| Crystal | Space group | System | Method | Remark | Principal ¹⁸³W hyperfine value (smallest in size) [MHz] | Principal ¹⁸³W hyperfine value (middle in size) [MHz] | Principal ¹⁸³W hyperfine value (largest in size) [MHz] |
|---|---|---|---|---|---|---|---|
| hafnium zirconate | Pc | complex of a W dopant on a Hf site and an Al dopant on a Hf site, polar orthorhombic phase, Hf and Zr in alternate (001) planes, charge -1, spin 1, about C1 symmetry, nucleus: W with 7 O at 1.98 to 2.31 Å, part of the defect and with the most spin | hybrid DFT (HSE06) | transition-metal guests' couplings missed their lab check; much of the isotropic part may be the PAW potential's error; the PAW potential made test molecules' isotropic parts too large; the orbital term is left out, and may be large; the isotropic part lacks core polarization; in a test radical the isotropic part was over 25% off the all-electron value | -164 | -192 | -196 |